Computed values

AgIn2AsTe2 (I-4m2), temperature: 300 / hybrid DFT (HSE06) / lattice contribution to the thermal conductivity at 300 K, maximum over all directions (Boltzmann transport, HSE06) 3.17 W/(m K) / average lattice thermal conductivity without isotope scattering at 300 K from the Boltzmann transport equation using HSE06 2.70 W/(m K) / Γ_4ph/Γ_total of heat-carrying modes (300 K, BTE, HSE06) 24.0 % / phonon mean free path at which the normalized cumulative κ_L reaches 0.5 (BTE with HSE06, T = 300 K) 35.6 nm / κ_L along a at 300 K (HSE06, BTE) 3.17 W/(m K) / phononic thermal conductivity κ_ph parallel to the crystallographic b axis at 300 K from the BTE at the HSE06 level 3.17 W/(m K)
orthorhombic calcium gallium telluride CaGa2Te4 (Cccm), temperature: 300 / hybrid DFT (HSE06) / lattice contribution to the thermal conductivity at 300 K, maximum over all directions (Boltzmann transport, HSE06) 1.77 W/(m K) / average lattice thermal conductivity without isotope scattering at 300 K from the Boltzmann transport equation using HSE06 1.12 W/(m K) / Γ_4ph/Γ_total of heat-carrying modes (300 K, BTE, HSE06) 10.4 % / phonon mean free path at which the normalized cumulative κ_L reaches 0.5 (BTE with HSE06, T = 300 K) 13.4 nm / κ_L along a at 300 K (HSE06, BTE) 1.77 W/(m K) / phononic thermal conductivity κ_ph parallel to the crystallographic b axis at 300 K from the BTE at the HSE06 level 0.81 W/(m K)
KAlSi3O8 (P-1) / hybrid DFT (HSE06) / lattice contribution to the thermal conductivity at 300 K, maximum over all directions (Boltzmann transport, HSE06) 2.75 W/(m K)
LaBiMn4O12 (P-31m), temperature: 300 / hybrid DFT (HSE06) (remark: without scattering by spins) / lattice contribution to the thermal conductivity at 300 K, maximum over all directions (Boltzmann transport, HSE06) 11.01 W/(m K) / average lattice thermal conductivity without isotope scattering at 300 K from the Boltzmann transport equation using HSE06 9.04 W/(m K) / κ_L along a at 300 K (HSE06, BTE) 11.01 W/(m K) / phononic thermal conductivity κ_ph parallel to the crystallographic b axis at 300 K from the BTE at the HSE06 level 11.01 W/(m K) / component of the lattice thermal conductivity tensor along c at 300 K (DFT-HSE06, BTE) 5.08 W/(m K)
corundum-type Mg4Ta2O9 / hybrid DFT (HSE06) / lattice contribution to the thermal conductivity at 300 K, maximum over all directions (Boltzmann transport, HSE06) 7.84 W/(m K)
hexagonal cadmium selenide CdSe (P6_3mc) / hybrid DFT (HSE06) / lattice contribution to the thermal conductivity at 300 K, maximum over all directions (Boltzmann transport, HSE06) 7.61 W/(m K)
monoclinic Gd2SiO5 (C2/c), temperature: 300 / hybrid DFT (HSE06) (remark: without scattering by spins) / lattice contribution to the thermal conductivity at 300 K, maximum over all directions (Boltzmann transport, HSE06) 3.24 W/(m K) / average lattice thermal conductivity without isotope scattering at 300 K from the Boltzmann transport equation using HSE06 3.11 W/(m K) / κ_L along a at 300 K (HSE06, BTE) 3.05 W/(m K) / phononic thermal conductivity κ_ph parallel to the crystallographic b axis at 300 K from the BTE at the HSE06 level 3.24 W/(m K) / component of the lattice thermal conductivity tensor along c at 300 K (DFT-HSE06, BTE) 3.18 W/(m K); vs experiment: Gd2SiO5 (monoclinic P, P21/c): thermal conductivity 3 W/(m K) (single crystal)
rhombohedral magnesium nickel oxide MgNi4O8 (R-3m), temperature: 300 / hybrid DFT (HSE06) (remark: without scattering by spins, k-mesh untested) / lattice contribution to the thermal conductivity at 300 K, maximum over all directions (Boltzmann transport, HSE06) 41.88 W/(m K) / average lattice thermal conductivity without isotope scattering at 300 K from the Boltzmann transport equation using HSE06 31.86 W/(m K) / κ_L along a at 300 K (HSE06, BTE) 41.88 W/(m K) / phononic thermal conductivity κ_ph parallel to the crystallographic b axis at 300 K from the BTE at the HSE06 level 41.88 W/(m K) / component of the lattice thermal conductivity tensor along c at 300 K (DFT-HSE06, BTE) 8.44 W/(m K)